DFT results

| formula | system | method | remark | reaction free energy (25 °C, 1 bar of each gas, by-product in the gas phase) [eV] | reaction free energy (400 °C, 1 bar of each gas, by-product in the gas phase) [eV] | reaction free energy (900 °C, 1 bar of each gas, by-product in the gas phase) [eV] |
|---|---|---|---|---|---|---|
| Si$_{27}$C$_{18}$O$_{45}$H$_{54}$ model of organosilicate glass (SiCOH) with a methyl-to-silicon ratio of 2:3 | reaction Si-CH3 + H2S → Si-SH + CH4 of one molecule with one Si-CH3 bond, one site picked for a low-lying TS, d(Si–C) = 1.83 Å, attacked Si bound to 3 O + 1 C, leaving C to 3 H + 1 Si, ∠Si–C–X = 111°, 111°, 111° | r2SCAN+rVV10 | this method missed its lab check on reaction energies; the glass is a bond-switching model | -0.50 | -0.41 | -0.27 |